Calculated properties

According to optB88-vdW//rev-vdW-DF2, the bond scission of adsorbed WF4 that gives WF3* and F* on tungsten (110) (remark: this method puts whole depositions too far uphill) has a reaction energy with each species adsorbed separately of -0.24 eV.

At the HSE06 ΔSCF level, an O atom (bonded to 1 Al at 1.76 Å and 3 Hf at 1.98 to 2.77 Å; 2.2 Å from the defect's centre; 0.3 Å into the amorphous HfO2 from the interface) at an O vacancy (charge 0; 0.5 Å into the amorphous Al2O3 from the interface) in a stack of amorphous HfO2 on amorphous Al2O3 (remark: atoms' shifts narrowly missed their lab check; one small model of the interface) shows an O 1s core-level shift with respect to the mean binding energy in the interior of a-HfO2 without the defect of 0.57 eV.

At the scalar-relativistic PBE0 level, the Mg + Mn system (two neutral atoms in free space) (lowest electronic state found, relative to the separate atoms) (remark: not checked against measurements) shows an energy relative to the separated atoms at R = 2.8 Å of 0.100 eV and an energy relative to the separated atoms at R = 3 Å of -0.046 eV.

According to DFT (r2SCAN), an O atom (bonded to 1 In, 2 Ga and 1 Zn; to 1 In and 2 Ga without the defect; 3.03 Å from the defect) at an O vacancy holding two H (charge +2; as one H on metal and a hydroxyl; the missing O was bonded to 2 In and 1 Zn; nearest metals In at 1.9 Å, Zn at 2.3 Å, In at 2.6 Å, Ga at 2.9 Å and Ga at 3.3 Å) in amorphous 3:2:1 indium-gallium-zinc oxide (remark: not checked against measurements; a learned potential made the glass; without the cell's charged background, about 0.2 eV higher per unit of positive charge; with the core hole its sign may differ) has an O 1s BE shift (initial state only) vs. mean O BE of the defect-free film of 0.55 eV and an initial-state O 1s core-level binding energy shift relative to the same atom in the defect-free structure of 0.10 eV.

At the harmonic transition-state theory on rev-vdW-DF2 level, the decomposition of chemisorbed or physisorbed SiI3CH2CHCH2 to surface-bound SiI2CH2CHCH2 and I on Co/Si-terminated CoSi(100) (remark: this method missed its lab check on barriers; a pose with a barely broken bond is lower) shows a 300 °C reverse rate constant per site at unit coverages, log10(k/s⁻¹) of -2.4.

At the r2SCAN+rVV10 level, the etch step (*O)2(*S)SiF + HF(g) + H2O(g) → (*O)2SiF2 + *SH + H2O(g) (HF breaking the Si-S back bond, with H2O as the proton's relay; S in place of one of the site's O neighbours) on α-cristobalite SiO2(101) surface with 4.9 single silanols/nm² (1.63 nm² cell) shows a lower limit of the transition-state imaginary vibrational frequency of 288 1/cm.

At the PBEsol with a finer k-mesh on r2SCAN+rVV10 geometries level, a short-circuited Mo(110)/Hf0.5Zr0.5O2(001)/Mo(110) capacitor with a polar Pca2_1 film (8 cation planes thick, ordered alloy, bcc Mo strained to fit the film, abrupt single-domain model, polarization counted from cubic fluorite, with 1/2 N added for each outermost cation at its top interface, polarized away from the top interface) (remark: not checked against measurements; includes any change in the interface's reconstruction) shows an energy relative to the stoichiometric interface (N2 reference at 0 K, uncorrected) of -1.92 eV per N added.

According to DFT (PBEsol), the band of the Ru-C stretch of CH bonded to two C and Ru (mixed with the Ru-N stretch of NH bonded to C and Ru; the lower in wavenumber of 2 such; one mode per cell) at the reacting site after the step aniline → NHPh* + H* (aniline dissociates at a bond to H) on bare (0001)-oriented Ru (1.0 nm² cell) (remark: such values missed their lab check in r2SCAN+rVV10; the product may have lower forms) has a harmonic wavenumber of 473 1/cm.